Computed values

| Crystal | Space group | Case | Method | Remark | Result |
|---|---|---|---|---|---|
| delafossite CuAlO2 | R-3m | hole-type charge carriers | HSE06+SOC | - | S (900 K, doping 1e+18 cm⁻³) 886 μV/K; S (900 K, doping 1e+19 cm⁻³) 688 μV/K; S (900 K, doping 1e+20 cm⁻³) 489 μV/K; S (900 K, doping 1e+21 cm⁻³) 289 μV/K |
| CoGeTeO6 | P-31c | - | r²SCAN+U | - | single-axis rms displacement u_rms (Co, 298 K) 0.073 Å; single-axis rms displacement u_rms (Ge, 298 K) 0.060 Å; single-axis rms displacement u_rms (Te, 298 K) 0.055 Å; single-axis rms displacement u_rms (O, 298 K) 0.071 Å |
| ZnNiAl4O8 | R3m | - | r²SCAN+U | - | single-axis rms displacement u_rms (Zn, 0 K) 0.038 Å; single-axis rms displacement u_rms (Ni, 0 K) 0.040 Å; single-axis rms displacement u_rms (Al, 0 K) 0.042 Å; single-axis rms displacement u_rms (O, 0 K) 0.049 Å |
| C6H8NNaO5 | Ima2 | - | r²SCAN+rVV10 | - | percentage lattice strain Δa/a at 1% volume dilatation 0.46; per cent change in b-axis length for a unit-cell volume change of 1 per cent 0.03; percent change in lattice parameter c per 1% change in volume 0.51 |
| ordered W0.75Mo0.25Se2 | P-6m2 | hole-type charge carriers | r²SCAN+SOC | The undoped crystal's own electrons and holes change the coefficient by 10 μV/K or more up to 10¹⁸ per cm³ at 900 K, and the second set's often at heavier doping and lower temperature too. Those values hang on the gap, and on giving electrons and holes the same relaxation time. r2SCAN usually makes a gap too narrow. HSE06 gives these bands a gap of 1.31 eV | S (300 K, doping 1e+18 cm⁻³) 485 μV/K; S (300 K, doping 1e+19 cm⁻³) 292 μV/K; S (300 K, doping 1e+20 cm⁻³) 144 μV/K; S (300 K, doping 1e+21 cm⁻³) 35 μV/K |
| CsBiO2 | C2/c | - | DFT-r2SCAN | - | single-axis rms displacement u_rms (Cs, 298 K) 0.156 Å; single-axis rms displacement u_rms (Bi, 298 K) 0.141 Å; single-axis rms displacement u_rms (O, 298 K) 0.159 Å |
| ordered Ga0.5Al0.5Sb | P-4m2 | conduction electrons | HSE06+SOC | - | S (900 K, doping 1e+18 cm⁻³) -485 μV/K; S (900 K, doping 1e+19 cm⁻³) -307 μV/K; S (900 K, doping 1e+20 cm⁻³) -163 μV/K |
| C6H4CdN4S2 | P21/m | - | DFT-HSE06 | - | high-frequency dielectric constant 3.08; index of refraction 1.76; birefringence 0.323; sub-gap reflectivity R 0.075; αe 22.5 Å³ per formula unit |